Simulation summary

compound & symmetry & functional & electronic DOS in a window of about ±0.2 eV centered on the Fermi energy [states/eV per atom] & average v$_{F}$ [10⁵ m/s] \\
\hline
BaLaIn$_{2}$ & P4/mmm, #123 & r2SCAN & 0.593 & 4.803 \\